First-principles data

rev-vdW-DF2 predicts that orthorhombic ordered Ga$_{0.5}$Al$_{0.5}$Sb (Pmn2$_{1}$, orthorhombic) (remark: doubtful: it includes the strain energy of another functional's geometry) has a formation energy of -0.13 eV/atom.
WC gives tetragonal CsKAg$_{2}$F$_{6}$ (I422, tetragonal) a density of states within about 0.4 eV of the Fermi level of 0.263 states/eV per atom.
HSE12 gives a (101) film of TiHg (about 14 Å thick, with Pd for the outermost Hg) (remark: doubtful) a work function of 3.75 eV.
r2SCAN+D3(BJ)-ATM predicts that gold on the silver site in rhombohedral SrMg$_{4}$AgZn$_{2}$ (R$\bar{3}$m, rhombohedral) (1 of 4 replaced) has a substitution energy of -1.05 eV.
PBEsol gives the (100) surface of CsCo2S2 (I4/mmm) (5.6 Å film) a magnetic moment of 0.00 μB/atom.
r2SCAN predicts that a neutral As vacancy (site 2 of 6) in GaAlAs2 (P3m1) (36-atom cell, from the pure elements) has a formation energy of 3.75 eV.
r2SCAN predicts that tin on the hafnium site (15-fold site) in orthorhombic Hf$_{3}$Se (Cmcm, orthorhombic) (1 of 18 replaced) has a lattice constant a of 3.416 Å, a lattice constant b of 10.74 Å, a mean distance from the doped site to its 15 nearest neighbours of 3.294 Å and a change in volume per atom of 0.971 %.
mBEEF gives a 2D sheet of rhombohedral HfBiTe (R$\bar{3}$m, rhombohedral) (2-layer stack) a density of states within about 0.2 eV of the Fermi level of 0.429 states/eV per atom.
HSE06 gives monoclinic La$_{2}$Zn$_{2}$CdGa$_{2}$ (C2/m, monoclinic) a theoretical band gap of 0.00 eV.
SevenNet-l3i5+D3(BJ) (machine-learned potential) gives cubic RbKMnF$_{6}$ (F$\bar{4}$3m, cubic) a volume of 16.7 Å³/atom.
HISS gives the (10$\bar{1}$0) surface plane of rhombohedral scandium(III) telluride (R$\bar{3}$, rhombohedral) (8.1 Å slab) a theoretical smallest direct gap of 1.333 eV.
PBEsol gives the (110) surface plane of orthorhombic Y$_{2}$Sb (Pnma, orthorhombic) (7.6 Å slab) a theoretical band gap of 0.00 eV.